DFT results

Ca2Cu(AsO4)2·2H2O (space group P21/c) by DFT-r2SCAN -> energy above the ground-state hull 0.0 meV atom⁻¹, atomisation energy per atom 4.46 eV atom⁻¹, crystal density 3.74 g/cm³
monoclinic InK3Se3 (space group C2/m) by r2SCAN + SOC -> band gap E_g including spin-orbit coupling (r2SCAN) 2.42 eV
orthorhombic AlRbCs2As2 (space group Ibam) by r2SCAN+rVV10 -> conduction-band effective mass along a 0.17 m₀, m_e*[010] 0.25 m₀, electron effective mass along [001] 0.28 m₀
tetragonal Bi2CaS2F4 (space group I4/mmm) by DFT-r2SCAN -> formation energy from the elements -2.33 eV atom⁻¹
PbCuNiF6 (space group C2/c) by r2SCAN+U -> magnitude of the spin contribution to the copper magnetic moment in the presence of SOC 0.81 μ_B, magnitude of the spin contribution to the nickel magnetic moment in the presence of SOC 1.74 μ_B
tetragonal In2CuAgTe4 (space group I-42m) by r2SCAN+rVV10 -> EFG V_zz (In) 0.043 ×10²¹ V/m², indium electric field gradient (EFG) asymmetry parameter 0.00, In quadrupolar coupling magnitude 0.811 MHz, highest In NQR frequency 0.135 MHz, EFG V_zz (Te) -26.7 ×10²¹ V/m², tellurium electric field gradient (EFG) asymmetry parameter 0.63
monoclinic Pt6FeTa2 (space group C2/m) by DFT-r2SCAN -> ω_p 2.88 eV, square root of the mean-square Fermi velocity 3.47 ×10⁵ m/s, product of resistivity and mean free path 22.4 ×10⁻¹⁶ Ω m², minimum unscreened plasma frequency 2.16 eV, largest intraband plasma frequency 3.56 eV, ρλ product along the best axis 15.5 ×10⁻¹⁶ Ω m²
AgAuSn6 (space group R-3) by DFT-r2SCAN -> L* 92, CIELAB a* (+ red, − green) 1, CIE 1976 b* coordinate 0.00, metric chroma C*_ab 1
ZrGa2 (space group Cmmm) by DFT-r2SCAN -> absorption cross section per unit volume of a small sphere in water from 400 to 700 nm 11 μm²/μm³, absorption cross section per unit volume of a small sphere in water from 700 to 1350 nm 4.6 μm²/μm³
orthorhombic CuBi2BaS4 (space group Cmcm) by r2SCAN+rVV10 -> electronic density of states at the Fermi level N(E_F) 0.15 per eV per atom
LiNpClF4 (space group C2/m) by DFT-r2SCAN -> magnetisation μ_0M 0.29 T
tetragonal InMgY2 (space group P4/mmm) by DFT-r2SCAN -> interband contribution to ε_2 at 3 eV 12, interband contribution to ε_2 at 5 eV 5.1